| Compound | Symmetry | Case | Functional | Remark | Surface energy [J/m2] | experimental value |
|---|---|---|---|---|---|---|
| CoO₅RuSr(110) surface | C2/c | - | DFT-r2SCAN | - | 0.95 | - |
| V₄Zn₅(301) surface | I4/mmm | - | DFT-r2SCAN | - | 1.82 | - |
| O₄PbZr(010) surface | P2/c | - | DFT-r2SCAN | - | 1.00 | - |
| O₄PbSr₂(011) surface | Pbam | - | r2SCAN+rVV10 | - | 1.15 | - |
| AgZn2InSe4 | I-42m | (001) surface | r2SCAN+rVV10 | - | 0.59 | - |
| HI₃(2̄11) surface | P1̄ | - | r2SCAN+rVV10 | - | 0.20 | - |
| GaIr₂SiSr(201) surface | P4/nmm | - | DFT-r2SCAN | - | 1.40 | - |
| A15 SiV₃(221) surface | - | - | DFT-r2SCAN | - | 2.63 | - |
| BiInMg₁₄(0001) surface | P6̄m2 | - | DFT-r2SCAN | - | 0.48 | - |
| Na₂PdS₂(001) surface | Cmc2₁ | - | r2SCAN+rVV10 | - | 0.41 | - |
| inverse spinel Al₂NiO₄(110) surface | Imma | - | r2SCAN+U | - | 1.48 | - |
| MgO₄Ti₂(112̄0) surface | R3m | - | DFT-r2SCAN | - | 1.58 | - |
| InP(100) surface | - | - | r2SCAN+rVV10 | - | 1.09 | InP (F-43m): surface energy = 0.86 J/m² ((110) face, fracture surface energy) |
| PdZrF6 | Fm-3m | (01-12) surface | DFT-r2SCAN | - | 0.39 | - |
| BBeFe(210) surface | Pnma | - | DFT-r2SCAN | - | 2.43 | - |
| B₄Mo₃Ti₃(131) surface | Amm2 | - | DFT-r2SCAN | - | 3.18 | - |
| B₆BrK₃O₁₀(112̄0) surface | R3m | - | r2SCAN+rVV10 | - | 0.79 | - |
| pyrochlore Ca₂O₇Ru₂(111) surface | - | - | DFT-r2SCAN | may be polar | 1.21 | - |
| AsLiO₄Rb₂(010) surface | Cmc2₁ | - | DFT-r2SCAN | - | 0.21 | - |
| B₄C(021) surface | Cm | - | r2SCAN+rVV10 | may be polar | 3.65 | - |
| KSnSb | P63mc | (0001) surface | DFT-r2SCAN | - | 0.37 | - |
| AlSb(211) surface | - | - | DFT-r2SCAN | may be polar | 0.90 | - |
| GeLi₂PbS₄(001) surface | I4̄2m | - | DFT-r2SCAN | - | 0.47 | - |
| Hf₇O₁₆Ti(101̄) surface | P1 | - | DFT-r2SCAN | - | 1.38 | - |
| Al2TeSe2 | Cc | (010) surface | DFT-r2SCAN | - | 0.33 | - |
| Cd₃MnS₄(211) surface | P4̄3m | - | DFT-r2SCAN | - | 0.71 | - |
| Ni₆PbY₁₂(411) surface | Im3̄ | - | DFT-r2SCAN | - | 1.24 | - |
| As₂NbNi₄(111) surface | P4₂/mnm | spin polarisation off | DFT-r2SCAN | - | 1.52 | - |
| Fe₆Zn(112̄3) surface | R3̄m | - | DFT-r2SCAN | - | 2.39 | - |
| SbSc₄Te₃(100) surface | I4/mmm | - | r2SCAN+rVV10 | - | 0.61 | - |
| AgF₆Mn(010) surface | P1̄ | - | r2SCAN+U | - | 0.19 | - |
| GeIn₂MgN₄(110) surface | I4̄2m | - | DFT-r2SCAN | - | 1.71 | - |